At the r²SCAN level, CuInTi4Se8 in No. 160 shows a bulk modulus B of 74 GPa. According to r²SCAN, La2Pt3Al4Si2 in No. 65 has a bulk modulus B of 120 GPa. According to r²SCAN, Y3Mg4S8 in No. 12 has a bulk modulus B of 77 GPa. According to r²SCAN, CrRhPdPt in No. 99 has a bulk modulus B of 212 GPa.